1. MoPt2S4Te2 [No. 12]: PET-OMat-S (machine-learned potential) average volume per atom 23.9 Å^3/atom
2. CoNiSi [No. 62], pressurized to 15 GPa: MACE-MPA-0 (machine-learned potential) average volume per atom 10.1 Å^3/atom
3. FeOSe [No. 14], pressurized to 10 GPa: HSE06 hybrid DFT average volume per atom 11.4 Å^3/atom
4. ordered PdSi2.5Ge0.5P2 [No. 1], [010] axis strained uniaxially by -1.5%: CHGNet 0.3.0 (machine-learned potential) average volume per atom 17.8 Å^3/atom
5. Pt2Se10Sn2Ta [No. 164], [1-100] axis strained uniaxially by +1.6%: rVV10 average volume per atom 24.3 Å^3/atom
6. In3O7V [No. 160], biaxially strained by +2% in the (0001) plane: r2SCAN meta-GGA average volume per atom 15.1 Å^3/atom
7. GaSe4Sr2 [No. 14]: PET-OMat-S (machine-learned potential) average volume per atom 28.5 Å^3/atom
8. Xe [No. 225], pressurized to 8 GPa: PBEsol+D3 average volume per atom 35.3 Å^3/atom
9. AlGeNO2 [No. 74]: TM average volume per atom 9.4 Å^3/atom
10. ordered PbZnSe0.5Te1.5 [No. 156]: DFT (PBEsol) average volume per atom 33.9 Å^3/atom
11. AlGa2N2P [No. 44]: r2SCAN meta-GGA average volume per atom 13.8 Å^3/atom
12. C4Nb2SiZr [No. 156]: MACE-MPA-0 (machine-learned potential) average volume per atom 13.7 Å^3/atom